Calculated properties

Co4MnPt (P2/m) by PBEsol+DMFT => largest long-lived d-shell local moment in the paramagnetic state 3.548 μ_B, highest instantaneous on-site magnetic moment of the d electrons 3.713 μ_B
Ba6MoW3O18 (R3) by r²SCAN => enthalpy of formation -2.91 eV atom⁻¹
C5N4 (R3c) by LDA => calculated band gap 5.32 eV
Co3Ga2Sn2 (R-3m) by MS2 => density of states within about 0.2 eV of the Fermi energy 0.306 states/eV per atom
Cu2S4SiZn (Ama2) by r²SCAN => enthalpy of formation -0.68 eV atom⁻¹
O5Ta2 (C2/m), -2.25% biaxial strain in the (010) plane by PBEsol => calculated band gap 3.10 eV [observed: unstrained O5Ta2 (phase not stated): band gap 4.0 eV]
Ag2InSbSe4 (C2) by PBEsol => cell volume per atom 28.7 Å3/atom
Ba4F4Si (C2/m) by LDA (remark: doubtful: it includes the strain energy of another functional's geometry) => enthalpy of formation -2.77 eV atom⁻¹